According to rev-vdW-DF2, a bilayer of GaSe-type Ga2SeTe (Te-Ga-Ga-Se from the bottom) on ZrSe2 midway between AbC AbbA and AbC BccB stacking (sites lettered from the bottom, anions in capitals, strained to a common lattice) (remark: not checked against measurements; rough, as the gap is nearly or fully closed) has an electrostatic potential step (vacuum above minus below) of 6.2 mV. According to DFT (r2SCAN), tetragonal (P42/nmc) ZrO2 with Ge on 3.12% of the cation sites and Ti on 3.12% of the cation sites (stress-free, one quasi-random Zr30GeTiO64 cell) (remark: the same calculation in r2SCAN+rVV10 missed its lab check) has an energy relative to the polar Pca21 phase of -0.1 meV per formula unit. According to HSE06 on r2SCAN+rVV10 geometries, polar orthorhombic (Pca21) Hf0.5Zr0.5O2 with Al on 12.5% of the cation sites and compensating vacancies on 3.12% of the O sites (ε = 0% (biaxial), (111) film, Hf14Zr14Al4O62 SQS supercell, uniform P reversal along the tetragonal-mediated path) (remark: not checked against measurements; the polar phase is strongly distorted; a more distorted form of the stress-free polar phase is lower; the tetragonal structure is distorted; the reversed state isn't stable) has a barrier to reach the tetragonal phase of 2.5 meV per formula unit. According to rev-vdW-DF2, an adlayer of TiCp on Si/Ti-terminated C54-TiSi2(131) (axes a < b < c) (surface cell area 1.84 nm²) has a work function (3.8 per nm²) of 3.63 eV, a mean Bader charge per adsorbate (3.8 per nm²) of 0.45 e, a work function (4.3 per nm²) of 3.37 eV, a mean Bader charge per adsorbate (4.3 per nm²) of 0.39 e, a work function (5.4 per nm²) of 3.14 eV and a mean Bader charge per adsorbate (5.4 per nm²) of 0.28 e.